{"compound": "wurtzite-structure GaN containing 12.5 at.% zinc and 12.5 at.% germanium relative to total cations", "system": "unstressed single-domain crystal, disorder represented by a single Ga₃₆Zn₆Ge₆N₄₈ quasirandom cell", "method": "hybrid DFT (HSE06)", "remark": "not checked against measurements", "33 component of the piezoelectric stress tensor e [C m⁻²]": 0.69, "31 component of the piezoelectric stress tensor e [C m⁻²]": -0.40, "15 component of the piezoelectric stress tensor e [C m⁻²]": -0.28, "effective thin-film piezoelectric coefficient e31,f [C m⁻²]": -0.57}
{"compound": "polar orthorhombic (Pca21) Hf0.5Zr0.5O2 with Gd on 6.25% of the cation sites, Ge on 3.12% of the cation sites and compensating vacancies on 1.56% of the O sites", "system": "stress-free, one quasi-random Zr15Hf14Gd2GeO63 cell, single domain, axis 1 the long one and 3 along the polarization as counted from fluorite", "method": "r²SCAN+rVV10", "remark": "not checked against measurements; functionals disagree widely", "33 component of the piezoelectric stress tensor e [C m⁻²]": -1.15}